First-principles data

Formula & Symmetry & System & Functional & Remark & ΔE$_{sub}$ [eV] \\
\hline
orthorhombic red lead & Pbam & Ni substitutional on Pb (NiPb) (site 1 of 2), 1 in 12 & HSE06 & doubtful: it includes the strain energy of another functional's geometry & 1.62 \\